- aqueous conversion of [Hg(C3H2O4)(OH)(H2O)]⁻ (T-shaped, singlet, ligand bound by 1 carboxyl O) to [Hg(C3H3O4)(OH)2]⁻ (T-shaped, singlet, ligand bound by 1 carboxyl O, protonated at carboxyl O), balanced by liquid water; ligand, in any protonation state: malonate: PBE0-D3(BJ)/SMD//B3LYP-D4 with no outer waters (remark: not checked against measurements) standard free energy change ΔG° at 25 °C 6.7 kJ mol⁻¹
- aqueous conversion of [Zr(C4H5NO4)(OH)2(H2O)2] (distorted pentagonal bipyramidal, singlet, ligand bound by 1 amine N and 2 carboxyl O) to [Zr(C4H5NO4)(OH)2(H2O)] (octahedral, singlet, ligand bound by 1 amine N and 2 carboxyl O), balanced by liquid water; ligand, in any protonation state: L-aspartate: PBE0-D3(BJ)/SMD//B3LYP-D4 with no outer waters (remark: not checked against measurements) standard free energy change ΔG° at 25 °C -6.8 kJ mol⁻¹
- aqueous conversion of [Ti(C2H3O3)(OH)(H2O)4]²⁺ (octahedral, singlet, ligand bound by 1 alcohol O, protonated at carboxyl O) to [Ti(C2H3O3)(OH)(H2O)3]²⁺ (octahedral, singlet, ligand bound by 1 alcohol O and 1 carboxyl O, protonated at carboxyl O), balanced by liquid water; ligand, in any protonation state: glycolate: LC-ωPBE-D3(BJ)/SMD//B3LYP-D4 with no outer waters (remark: not checked against measurements) standard free energy change ΔG° at 25 °C -2.3 kJ mol⁻¹
- aqueous conversion of [Ce(C3H6NO2)(H2O)7]²⁺ (capped square antiprismatic, doublet, ligand bound by 1 amine N and 1 carboxyl O) to [Ce(C3H6NO2)(H2O)7]²⁺ (square antiprismatic, doublet, ligand bound by 1 carboxyl O), ligand, in any protonation state: L-alaninate: ωB97M-V/SMD//B3LYP-D4 with 12 explicit outer waters and a learned potential's vibrations (remark: not checked against measurements; unsure by about 10 kJ/mol) standard free energy change ΔG° at 25 °C 2.0 kJ mol⁻¹
- the aqueous conversion of [Sn(NO3)2(H2O)2] (roughly pentagonal pyramidal, singlet, ligand bound by 4 O) to [Sn(NO3)2(H2O)] (seesaw, singlet, ligand bound by 3 O), balanced by liquid water; ligand, in any protonation state: nitrate: LC-ωPBE-D3(BJ)/SMD//B3LYP-D4 with no outer waters (remark: not checked against measurements) standard free energy change ΔG° at 25 °C -8.3 kJ mol⁻¹
- aqueous conversion of [Hf(C4H3O5)(OH)(H2O)3] (distorted capped octahedral, singlet, ligand bound by 1 alcohol O and 2 carboxyl O) to [Hf(C4H4O5)(OH)2(H2O)] (octahedral, singlet, ligand bound by 1 alcohol OH and 2 carboxyl O, protonated at coordinated alcohol O), balanced by liquid water; ligand, in any protonation state: L-malate: PBE0-D3(BJ)/SMD//B3LYP-D4 with no outer waters (remark: not checked against measurements) standard free energy change ΔG° at 25 °C -13.6 kJ mol⁻¹
- aqueous conversion of [Ti(C2H4NO2)(OH)(H2O)3]²⁺ (distorted octahedral, singlet, ligand bound by 1 O on N and 1 carbonyl O, protonated at amide N) to [Ti(C2H4NO2)(OH)(H2O)4]²⁺ (pentagonal bipyramidal, singlet, ligand bound by 1 O on N and 1 carbonyl O, protonated at amide N), balanced by liquid water; ligand, in any protonation state: acetohydroxamate: PBE0-D3(BJ)/SMD//B3LYP-D4 with no outer waters (remark: not checked against measurements) standard free energy change ΔG° at 25 °C 11.7 kJ mol⁻¹
- aqueous conversion of [Zr(HPO4)(OH)(H2O)4]⁺ (pentagonal bipyramidal, singlet, ligand bound by 2 phosphoryl O, protonated at phosphoryl O) to [Zr(H2PO4)(OH)2(H2O)4]⁺ (pentagonal bipyramidal, singlet, ligand bound by 1 phosphoryl O, protonated at phosphoryl O ×2), balanced by liquid water; ligand, in any protonation state: phosphate: r²SCAN-D4/SMD//B3LYP-D4 with no outer waters (remark: not checked against measurements) standard free energy change ΔG° at 25 °C 8.3 kJ mol⁻¹
- aqueous conversion of [Ba(C2HO4)(H2O)7]⁺ (tricapped trigonal prismatic, singlet, ligand bound by 2 carboxyl O, protonated at carboxyl O) to [Ba(C2HO4)(H2O)8]⁺ (tricapped trigonal prismatic, singlet, ligand bound by 1 carboxyl O, protonated at carboxyl O), balanced by liquid water; ligand, in any protonation state: oxalate: r²SCAN-D4/SMD//B3LYP-D4 with no outer waters (remark: not checked against measurements) standard free energy change ΔG° at 25 °C 16.2 kJ mol⁻¹
- the aqueous conversion of [Zn(C2H4NO2)3]⁻ (distorted octahedral, singlet, ligand bound by 3 amine N and 3 carboxyl O) to [Zn(C2H4NO2)3(H2O)]⁻ (octahedral, singlet, ligand bound by 3 amine N and 2 carboxyl O), balanced by liquid water; ligand, in any protonation state: glycinate: r²SCAN-D4/SMD//B3LYP-D4 with no outer waters (remark: not checked against measurements) standard free energy change ΔG° at 25 °C 27.8 kJ mol⁻¹
- aqueous conversion of [Sc(H3SiO4)(OH)(H2O)4]⁺ (octahedral, singlet, ligand bound by 1 O, protonated at O ×3) to [Sc(H3SiO4)(OH)(H2O)5]⁺ (pentagonal bipyramidal, singlet, ligand bound by 1 O, protonated at O ×3), balanced by liquid water; ligand, in any protonation state: silicate: PBE0-D3(BJ)/SMD//B3LYP-D4 with no outer waters (remark: not checked against measurements; a structure keeps a stray imaginary mode) standard free energy change ΔG° at 25 °C 20.9 kJ mol⁻¹
- aqueous conversion of [Ca(C2H4NO2)(OH)(H2O)5] (capped trigonal prismatic, singlet, ligand bound by 1 carboxyl O) to [Ca(C2H4NO2)(OH)(H2O)4] (octahedral, singlet, ligand bound by 1 carboxyl O), balanced by liquid water; ligand, in any protonation state: glycinate: r²SCAN-D4/SMD//B3LYP-D4 with no outer waters (remark: not checked against measurements) standard free energy change ΔG° at 25 °C 12.4 kJ mol⁻¹